Simulation summary

amorphous In-Zn-O with In:Zn = 1:2, O atom (bonded to 2 In and 1 Zn; 3.33 Å from the defect) at interstitial H (charge -1; as a hydroxyl; nearest metals Zn at 2.5 Å, Zn at 2.6 Å, Zn at 2.7 Å, Zn at 2.8 Å and Zn at 2.9 Å) by HSE06 on r2SCAN geometries (remark: such values missed their lab check; a learned potential made the glass; it may ionize in a larger cell; metals trap two of the electrons, and in HSE06 such forms are almost never as stable as charge +1; includes a lasting rearrangement of the glass) -> quadrupole coupling C_Q of ¹⁷O 5.39 MHz
clean (-111)-oriented monoclinic ZrO2 surface, N atom (bonded to 3 H, and to Zr of the surface; donating an H bond to O) of intact adsorbed NH3, coverage 0.75 per nm² by r2SCAN on r2SCAN+rVV10 geometries -> Bader charge of N (ground state) -1.28 e, Bader charge of N (with the core hole, counting its charge) -1.33 e, adsorbate's gain of Bader electrons with the core hole (which overstates the charge transfer) 0.17
oxygen-doped GaAlAs2 (P-4m2) with [O_As] = 1.4×10²¹ cm⁻³ (6.25% of that sublattice), ordered alloy, periodic array of neutral dopants, at the undoped r2SCAN lattice, site symmetry mm2, no spin-orbit coupling by DFT (r2SCAN) (remark: not checked against measurements; another form is close in energy, and other methods may prefer it; the conduction band edge is ill-defined) -> shift on doping of the lowest level into which the conduction band edge splits (majority spin) -1.018 eV, spectral weight of the lowest level into which the conduction band edge splits (majority spin) 22 %, shift on doping of the second-lowest level into which the conduction band edge splits (majority spin) -0.151 eV, spectral weight of the second-lowest level into which the conduction band edge splits (majority spin) 31 %, shift on doping of the third-lowest level into which the conduction band edge splits (majority spin) 0.465 eV, spectral weight of the third-lowest level into which the conduction band edge splits (majority spin) 16 %
wurtzite AlN, C_N-C_N, charge +3, Cs symmetry, local vibrational mode: the only one, mainly a stretch of C-C by DFT (r2SCAN) -> share of the mode's kinetic energy (on the other of the defect's two C) 0.50, share of the mode's kinetic energy (on one of the defect's two C) 0.49, angle of the motion from the c axis (for the other of the defect's two C) 43 degrees